Computed values

The etch step (*Ge)2SiCl2 + Cl2(g) → (*Ge)SiCl3 + *GeCl (Cl2 breaking the Si-Ge back bond; once the site has reacted with 1 Cl2; Ge in place of three of the site's Si neighbours) on dimer-reconstructed Si(100)-(2×1) surface with each dimer atom capped by one Cl (1.18 nm² supercell) was studied in r²SCAN+rVV10 (remark: includes the strain of a crowded layer), where its product-state length of the new Si-Cl bond equals 2.08 Å and its product-state length of the new Ge-Cl bond equals 2.27 Å.